Calculations on the etch step (*O)2SiF2 + HCl(g) + NH3(g) → (*O)SiClF2 + *OH + NH3(g) (HCl breaking the Si-O back bond, with NH3 as the proton's relay) on (0001) face of alpha-quartz SiO₂ bearing 9.7 geminal silanols per square nanometer (1.44 nm² cell) with rev-vdW-DF2//r²SCAN+rVV10 (remark: r2SCAN+rVV10 missed its lab check on barriers; a higher saddle may lie on the way; the saddle covers only a later part of the step; the saddle covers only part of the step) yield a backward barrier from the surface-bound products of 0.16 eV.

Calculations on the etch step *OH + *OH → *O + H2O(g) (H2O forming from OH and a neighbouring OH; once the site has reacted with 2 HF) on adsorbate-free m-HfO₂(-111) (1.31 nm² cell) with r²SCAN+rVV10 (remark: not checked against measurements; a higher saddle may lie on the way; the initial surface may have a lower form; the reference surface relaxed to a lower form; the saddle covers only a later part of the step; the saddle covers only part of the step) yield a backward barrier from the adsorbed product state of 0.53 eV.

With HISS, we obtain for a threefold-coordinated Ga with a dangling bond, bonded to two As and one O, near the interface of Al₂O₃ on the cation-terminated In₀.₅Ga₀.₅As(001) surface (0.5 Å into the In0.5Ga0.5As from interface 1, the upper cation-terminated (001) face of In0.5Ga0.5As against Al2O3, total charge 0, reaction: among the atoms of Ga-H + HCl, a step that breaks Cl-H and forms In-Cl, Al-O and H-H) (remark: one path at one site in one model; a more direct path may be much lower; the H2 is bound to the site; an end point may not be fully relaxed; the products have a lower arrangement; not checked against measurements) a reverse activation energy of 0.14 eV.

Calculations on the etch step (*Ge)GeF3 + HCl(g) → *GeH + GeClF3(g) (HCl breaking the last Ge-Ge back bond; once the site has reacted with 2 HF) on slab of Ge(111) whose top-layer atoms are each capped with one H (1.25 nm² cell) with rev-vdW-DF2//r²SCAN+rVV10 (remark: r2SCAN+rVV10 missed its lab check on barriers; may include the relief of strain in an etched pit) yield a backward barrier from the surface-bound products of 1.23 eV.

Calculations on the reaction SiH4(g) + H* → SiH3* + H2(g) (exchange with a surface group; the molecule's Si atom gives one of its own H atoms to the leaving group, and takes the surface's) at a surface C atom at a step's edge on H-covered 4H-SiC(0001) with bilayer steps (2.62 nm² cell) with HSE06-D3(BJ)//r²SCAN+rVV10 (remark: not checked against measurements; a higher saddle may lie on the way; the saddle covers only a later part of the step; the saddle covers only part of the step) yield a backward barrier from the adsorbed products of 2.82 eV.

Calculations on the etch step (*Si)3SiBr + Cl(g) → Si-Cl-Si, with the radical bridging the two atoms whose bond has parted (Cl• breaking the Si-Si back bond) on Si(111), with one Br on each top Si atom (1.15 nm² cell) with rev-vdW-DF2//r²SCAN+rVV10 (remark: r2SCAN+rVV10 missed its lab check on barriers; a higher saddle may lie on the way; a lower path may exist; any barrier to the etchant's arrival is left out; semilocal DFT tends to lower or remove radicals' barriers; the saddle covers only a later part of the step; the saddle covers only part of the step) yield a reverse reaction barrier with an intermediate as the initial state of 0.03 eV.

With rev-vdW-DF2//r²SCAN+rVV10, we obtain for the etch step (*Si)Ge(OH)3 + H2O(g) → *SiH + Ge(OH)4(g) (H2O breaking the last Ge-Si back bond; once the site has reacted with 2 H2O) on hydrogen-passivated Si₀.₅Ge₀.₅(100)-2×1 surface with a single H bonded to every dimer atom (at the Ge that starts bonded to O at 1.78, O at 1.79, O at 1.80 and Si at 2.39 Å, whose 2.39 Å bond breaks, 1.22 nm² cell) (remark: r2SCAN+rVV10 missed its lab check on barriers; a lower path may exist; may include the relief of strain in an etched pit; one random arrangement of the alloy) a backward barrier from the surface-bound products of 1.81 eV.

With HISS, we obtain for a Si dangling bond (backed by two Si and one O) near the interface of SiO2 on Si0.75Ge0.25(001) strained to Si (0.7 Å into the Si0.75Ge0.25 from interface 2, total charge +1, reaction: Si-H → H in one of that atom's back bonds) (remark: one path at one site in one model; the end is hardly a minimum; the same calculation in HSE06 missed its lab check) a reverse activation energy of 0.03 eV.